[DD-RSH-CAM] tetragonal C4H8I4Sn in P-42_1c, no. 114, at 6 GPa: computed smallest direct gap = 4.826 eV
[PBEsol] orthorhombic ordered GaSe0.2S0.8 in Immm, no. 71 (remark: without LO-TO splitting): highest zone-center phonon = 229 cm-1
[MACE-MPA-0 (machine-learned potential)] Hf3Sn in Pm-3m: shear modulus (Hill average) = 41.52 GPa, Young's modulus (Hill average) = 112.3 GPa, elastic constant C11 = 147.3 GPa, elastic constant C12 = 115.8 GPa, elastic constant C44 = 77.64 GPa, Poisson's ratio (Hill average) = 0.352
[PBEsol] orthorhombic Mg4La2AuAg in Amm2, no. 38, +3.6% biaxial strain in the (010) plane: volume = 24.8 Å³/atom
[PBEsol] zinc-blende MnTe, +1.5% biaxial strain in the (111) plane: magnetic moment = 2.45 μB/atom
[rVV10] triclinic C20H14MnO10 in P-1, no. 2 (remark: doubtful): hole mass (harmonic mean over directions) = 6.919 m_e
[r2SCAN] rhombohedral AgYIn2I6 in R3, no. 146, on the lattice of KYIn2I6: electron effective mass = 2.16 m_e
[PBEsol] trigonal PbMn2S6 in P-31m, no. 162 (remark: not the ground state): transverse speed of sound in a polycrystal = 2.120 km/s, elastic Debye temperature = 264.2 K
[HSE06] B20 CrGe in P2_13, no. 198, spins parallel: density of states within about 0.2 eV of the Fermi level = 0.286 states/eV per atom, spin polarisation near the Fermi level = -98.03 %, largest spin moment on one atom = 2.039 μB
[LDA] MnFe3Al2 in Cmmm, at 8 GPa: magnetic moment = 0.23 μB/atom
[rev-vdW-DF2] 1T-VTe2 in P-3m1, no. 164, -1.5% biaxial strain in the (0001) plane: density of states within about 0.2 eV of the Fermi level = 0.714 states/eV per atom, mean Fermi velocity = 3.086 10⁵ m/s, spin polarisation near the Fermi level = -2.47 %, largest spin moment on one atom = 0.670 μB, magnetocrystalline anisotropy per volume (positive for an easy axis) = -1.219 MJ/m³, orbital moment of the most magnetic element = -0.007 μB
[TASK] tetragonal AuGaS2 in I-42d, no. 122: hole mass (harmonic mean over directions) = 0.372 m_e
[HSE06] tetragonal Ba2Cu2STeF2 in P4mm, no. 99: volume = 21.2 Å³/atom
[PBEsol] rhombohedral MgNiSn2O6 in R3, no. 146, spins alternating (10-10) planes: volume = 11.2 Å³/atom
[r2SCAN] monoclinic AuNiS2 in C2/c, no. 15: formation energy = -0.29 eV/atom
[rev-vdW-DF2] tetragonal V2Al in I4/mmm, no. 139 (remark: doubtful: it includes the strain energy of another functional's geometry): formation energy = -0.17 eV/atom
[vdW-DF-cx] orthorhombic MgCd2SnO4 in Imm2, no. 44, at 15 GPa: density of states within about 0.2 eV of the Fermi level = 0.127 states/eV per atom
[PBEsol] C2N2Te in Cmce: hole mass (harmonic mean over directions) = 1.178 m_e
[SG4] monoclinic Ba3Al2In4 in C2/m, no. 12, on the lattice of Sr3Al2In4: density of states within about 0.2 eV of the Fermi level = 0.496 states/eV per atom
[PBEsol] monoclinic Ga4TiO8 in C2/m, no. 12, at 4 GPa: hole mass (harmonic mean over directions) = 3.081 m_e
[LDA] tetragonal CaTaNO2 in P4/mmm, no. 123: volume = 12.4 Å³/atom
[PET-OMat-S (machine-learned potential)] tetragonal Ru2NiAl in P4/mmm, no. 123 (remark: without LO-TO splitting): highest zone-center phonon = 350 cm-1
[r2SCAN] cubic MnFeRhGe in F-43m, no. 216: elastic constant C12 = 110.3 GPa, elastic constant C44 = 115.9 GPa, largest spin moment on one atom = 3.371 μB, orbital moment of the most magnetic element = 0.026 μB, Poisson's ratio (Hill average) = 0.267, longitudinal speed of sound in a polycrystal = 5.018 km/s
[r2SCAN] trigonal RuAg2Cu3 in P3m1, no. 156: formation energy = 0.24 eV/atom
[rVV10] triclinic C6H11NS5 in P1, no. 1: volume = 11.6 Å³/atom
[PBEsol] rhombohedral KBiZr2O6 in R3, no. 146: elastic constant C33 = 163.0 GPa, elastic constant C44 = 62.67 GPa, Poisson's ratio (Hill average) = 0.261, longitudinal speed of sound in a polycrystal = 5.636 km/s, transverse speed of sound in a polycrystal = 3.206 km/s, elastic Debye temperature = 439.1 K
[rVV10] SrPbSCl2 in P2/m: lowest optical phonon at the zone centre (negative if imaginary) = 42.49 cm⁻¹
[HSE06] rhombohedral ordered Cd0.2Zn0.8S0.4Se0.6 in R3m, no. 160, -2.4% biaxial strain in the (0001) plane: computed smallest direct gap = 2.324 eV, energy relative to the unstrained cell = 11.13 meV/atom, mean in-plane stress, positive in tension = -3.209 GPa
[PBEsol] tetragonal Sr3Al2O6 in I4/mmm, no. 139, +1.2% biaxial strain in the (100) plane: electron effective mass = 0.53 m_e
[rev-vdW-DF2] SbPTe3 in C2/m: formation energy = 0.03 eV/atom
[PBEsol] tetragonal W5Mn3 in P4/mmm, no. 123: magnetic moment = 0.27 μB/atom
[r2SCAN-L] tetragonal ordered PbCdSe0.5Te1.5 in I4/mmm, no. 139: density of states within about 0.2 eV of the Fermi level = 0.234 states/eV per atom